* Ru2CoNi [R-3m], (11-20) surface, 3.9 Å film: PBEsol (remark: doubtful: the cells may be in different spin or electronic states, so their differences needn't come from the stated change) magnetic moment 0.40 μB/atom